We ran r²SCAN+rVV10 on the etch step (*Si)2SiI2 + HI(g) → (*Si)SiI3 + *SiH (HI breaking the Si-Si back bond; once the site has reacted with 1 HI) on (111) surface of silicon with every outermost atom terminated by a single hydrogen atom (simulation box with 1.15 nm² in-plane area) (remark: its k-points omit Γ, so the gap may be too wide) and found that its HOMO level of the slab before the etch step (E$_{vac}$ = 0) is -5.36 eV and its vacuum-aligned LUMO level of the starting slab is -3.89 eV.

When the reaction O-H* + O-Sn(iPr)(NMe2)2* → (O)2Sn(iPr)(NMe2)* + HNMe2 (later ligand exchange; following O-H* + Sn(iPr)(NMe2)3 → O-Sn(iPr)(NMe2)2* + HNMe2; the grafted Sn is bonded to one O of the surface) on amorphous SiO2 with 4.1 OH per nm² (1.45 nm² cell) is calculated with r²SCAN+rVV10 (remark: one patch of a glass that a learned potential made), the E$_{HOMO}$ (slab, vs. vacuum, before reaction) is -5.07 eV, the E$_{LUMO}$ − E$_{vac}$ of the slab before reaction is -1.31 eV and the change in outward dipole moment per cell from the initial surface to the transition state is 0.13 e Å.